Simulation summary

1. InTaS4 (space group P21/c): r²SCAN+rVV10 magnetic moment 0.00 μB per atom